{"formula": "hexagonal La2O3", "sg": "P-3m1", "case": "interstitial O, net spin 0 μB at charge +2 and 1 μB at charge +1, in a metastable form at charge +1", "xc": "DD-r2SCAN", "remark": "one charge is never the lowest (negative U); one vibration describes it poorly; the host also self-traps holes; such barriers missed their lab check, and real ones can be far lower", "classical hole capture barrier at charge +1 from the configuration coordinate diagram [eV]": 0.37}
{"formula": "3C-SiC", "sg": "F-43m", "case": "point defect Cu_Si, spin state with total moment 2 μB for defect charge -1 and 1 μB for defect charge -2", "xc": "r²SCAN", "remark": "the spin is unsure; from an extrapolated curve; such barriers missed their lab check, and real ones can be far lower", "classical hole capture barrier at charge -2 from the configuration coordinate diagram [eV]": 2.29}
{"formula": "alpha-quartz GeO2", "sg": "P3121", "case": "point defect V_Ge, total magnetic moment 1 μB for q = -1 and 0 μB for q = -2, metastable configuration at q = -1", "xc": "HISS", "remark": "one charge is never the lowest (negative U); the carrier changes its orbital on the way; one vibration describes it poorly; such barriers missed their lab check, and real ones can be far lower", "classical electron-capture energy barrier from the crossing of the configuration-coordinate curves, initial charge -1 [eV]": 0.29, "Marcus activation energy for electron capture by the defect in charge state -1 [eV]": 0.03, "Marcus barrier height for hole trapping at the defect with charge -2 [eV]": 0.56}
{"formula": "monoclinic HfO2", "sg": "P21/c", "case": "Li_i-Ti_Hf complex, spin state with total moment 0 μB for defect charge +1 and 1 μB for defect charge 0", "xc": "DD-r2SCAN", "remark": "from an extrapolated curve; such barriers missed their lab check, and real ones can be far lower", "classical electron-capture energy barrier from the crossing of the configuration-coordinate curves, initial charge +1 [eV]": 0.65}
{"formula": "CuAu-type In0.5Ga0.5As", "case": "point defect Pd_Ga, spin state with total moment 0 μB for defect charge +1 and 1 μB for defect charge 0", "xc": "HISS", "remark": "such barriers missed their lab check, and real ones can be far lower", "classical hole capture barrier at charge 0 from the configuration coordinate diagram [eV]": 0.00, "Marcus barrier height for hole trapping at the defect with charge 0 [eV]": 0.00}
{"formula": "cubic BAs", "sg": "F-43m", "case": "Ti on B's site, net spin 1 μB at charge 0 and 2 μB at charge -1", "xc": "DD-r2SCAN", "remark": "such barriers missed their lab check, and real ones can be far lower", "classical electron-capture energy barrier from the crossing of the configuration-coordinate curves, initial charge 0 [eV]": 2.34, "Marcus activation energy for electron capture by the defect in charge state 0 [eV]": 2.34}
{"formula": "diamond cubic Si", "sg": "Fd-3m", "case": "As on Si's site next to Sb on Si's site, net spin 0 μB at charge +2 and 1 μB at charge +1", "xc": "r²SCAN", "remark": "the pair isn't bound at some charges; from an extrapolated curve; such barriers missed their lab check, and real ones can be far lower", "classical electron-capture energy barrier from the crossing of the configuration-coordinate curves, initial charge +2 [eV]": 1.51}
{"formula": "cubic GaAs", "case": "H_i-N_As complex, spin state with total moment 0 μB for defect charge +1 and 1 μB for defect charge 0", "xc": "DD-r2SCAN", "remark": "from an extrapolated curve; such barriers missed their lab check, and real ones can be far lower", "classical electron-capture energy barrier from the crossing of the configuration-coordinate curves, initial charge +1 [eV]": 0.00, "classical hole capture barrier at charge 0 from the configuration coordinate diagram [eV]": 0.21}
{"formula": "zinc-blende CdTe", "sg": "F-43m", "case": "Re on Cd's site, net spin 1 μB at charge +2 and 0 μB at charge +1", "xc": "DD-r2SCAN", "remark": "such barriers missed their lab check, and real ones can be far lower", "classical electron-capture energy barrier from the crossing of the configuration-coordinate curves, initial charge +2 [eV]": 1.43, "Marcus activation energy for electron capture by the defect in charge state +2 [eV]": 1.94, "classical hole capture barrier at charge +1 from the configuration coordinate diagram [eV]": 0.12, "Marcus barrier height for hole trapping at the defect with charge +1 [eV]": 0.09}
{"formula": "wurtzite AlN", "case": "point defect As_Al, spin state with total moment 1 μB for defect charge -1 and 0 μB for defect charge -2", "xc": "HISS", "remark": "one charge is never the lowest (negative U); such barriers missed their lab check, and real ones can be far lower", "classical electron-capture energy barrier from the crossing of the configuration-coordinate curves, initial charge -1 [eV]": 0.07, "Marcus activation energy for electron capture by the defect in charge state -1 [eV]": 0.10}
{"formula": "HfSiO4", "sg": "I41/amd", "case": "point defect Co_Hf, spin state with total moment 3 μB for defect charge -2 and 2 μB for defect charge -3", "xc": "r²SCAN", "remark": "from an extrapolated curve; such barriers missed their lab check, and real ones can be far lower", "classical electron-capture energy barrier from the crossing of the configuration-coordinate curves, initial charge -2 [eV]": 0.21, "Marcus activation energy for electron capture by the defect in charge state -2 [eV]": 0.22}
{"formula": "diamond-cubic Ge", "sg": "Fd-3m", "case": "Al on Ge's site next to N on Ge's site, net spin 0 μB at charge 0 and 1 μB at charge -1", "xc": "r²SCAN", "remark": "one charge is never the lowest (negative U); the carrier changes its orbital on the way; such barriers missed their lab check, and real ones can be far lower", "classical hole capture barrier at charge -1 from the configuration coordinate diagram [eV]": 0.01}
{"formula": "sapphire (Al2O3)", "case": "point defect Ni_Al, spin state with total moment 1 μB for defect charge 0 and 2 μB for defect charge -1", "xc": "HISS", "remark": "from an extrapolated curve; such barriers missed their lab check, and real ones can be far lower", "classical hole capture barrier at charge -1 from the configuration coordinate diagram [eV]": 0.25}
{"formula": "tetragonal SrTiO3", "case": "point defect Cr_Ti, spin state with total moment 0 μB for defect charge +2 and 1 μB for defect charge +1", "xc": "DD-r2SCAN", "remark": "the same atoms are lower as another defect; a lower electronic state was found; depends on the cell's size; may include a distortion of the host itself; such barriers missed their lab check, and real ones can be far lower", "classical electron-capture energy barrier from the crossing of the configuration-coordinate curves, initial charge +2 [eV]": 1.14, "Marcus activation energy for electron capture by the defect in charge state +2 [eV]": 1.14, "classical hole capture barrier at charge +1 from the configuration coordinate diagram [eV]": 0.02, "Marcus barrier height for hole trapping at the defect with charge +1 [eV]": 0.02}
{"formula": "anatase TiO2", "case": "point defect Ni_Ti, spin state with total moment 1 μB for defect charge -1 and 2 μB for defect charge -2", "xc": "DD-r2SCAN", "remark": "the host also self-traps holes; from an extrapolated curve; such barriers missed their lab check, and real ones can be far lower", "classical hole capture barrier at charge -2 from the configuration coordinate diagram [eV]": 0.03, "Marcus barrier height for hole trapping at the defect with charge -2 [eV]": 0.04}
{"formula": "bixbyite In2O3", "sg": "Ia-3", "case": "Sn on In's site next to a vacancy of O, on the In site with 6 O neighbours at a mean 2.19 Å, net spin 0 μB at charge +3 and 1 μB at charge +2", "xc": "HSE06", "remark": "one charge is never the lowest (negative U); the pair isn't bound at some charges; from an extrapolated curve; such barriers missed their lab check, and real ones can be far lower", "classical electron-capture energy barrier from the crossing of the configuration-coordinate curves, initial charge +3 [eV]": 0.00, "Marcus activation energy for electron capture by the defect in charge state +3 [eV]": 0.01}